Formula & Symmetry & Method & Phonon energy at 50% accumulation of the 77 K electrical resistivity [meV] \\
\hline
SrMg6Zn6 & Immm & r2SCAN meta-GGA & 12 \\
Ir2P & Fm-3m & r2SCAN meta-GGA & 12 \\
β′-AgMg & - & r2SCAN meta-GGA & 8.8 \\
Cu4Si & I4/m & r2SCAN meta-GGA & 15 \\
B2 NiSi & Pm-3m & r2SCAN meta-GGA & 11 \\
BaCuGeSi2Sr & Fmmm & r2SCAN meta-GGA & 13 \\
C3HfZr2 & P-3m1 & r2SCAN meta-GGA & 19 \\
Al3Zr2 & Fdd2 & r2SCAN meta-GGA & 16 \\
Ca3Ni3Si2 & Pnma & DFT (PBEsol) & 16 \\
Hf2Se & P63/mmc & r2SCAN meta-GGA & 11 \\
Zr9O2N4 & P-3c1 & r2SCAN meta-GGA & 20 \\
InTa2Ti2 & I4/mmm & r2SCAN meta-GGA & 13 \\
Al4AuPt & P4/mmm & PBEsol + SOC & 10 \\
Ca3In4Mg4 & Immm & r2SCAN meta-GGA & 7.1 \\
MoSiZr & Pnma & r2SCAN meta-GGA & 21 \\
ThCr2Si2-type Co2Si2Sr & I4/mmm & r2SCAN meta-GGA & 14 \\